Q: What does PBE+D3(BJ) give for MoReS2Se2 (space group P-6m2)?
A: The magnetization M is 0.07 μB/atom.

Task: estimate the PBE0 result for Ag2VNbO6 (space group R3) (on the lattice of Ag2TaNbO6).
Answer: calculated Eg 3.74 eV